TASK run on interstitial oxygen close to the interface between HfO2 and GaN(0001), 0.3 Å into the GaN from interface 1, the Ga face, (0001), of GaN against HfO2, bonded to 1 Ga + 1 N at charge 0, bonded to 1 Ga + 2 Hf at charge -2 (remark: one site in one model; the defect moves or rebonds away from this site; its depth differs with its charge; the same calculation in HSE06 missed its lab check) finished: effective correlation energy U (negative for negative-U behavior), charge state -1 = -1.12 eV
r2SCAN run on oxygen vacancy near the Si2N2O/Si(001) interface, at a depth of 4.0 Å in amorphous Si2N2O from interface 1, 2-fold coordinated by Si (remark: one site in one model; the same calculation in HSE06 missed its lab check) finished: effective correlation energy U (negative for negative-U behavior), charge state +1 = -1.37 eV
HSE06 run on Si vacancy near the interface of SiO2 on the polar faces of 4H-SiC (model 3), 5.8 Å into 4H-SiC from interface 1 (Si face, (0001), 4H-SiC/SiO2), site bonded to 4 C (remark: one site in one model; this method missed its lab check) finished: effective correlation energy U (negative for negative-U behavior), charge state -2 = 0.41 eV, effective correlation energy U (negative for negative-U behavior), charge state -3 = 0.57 eV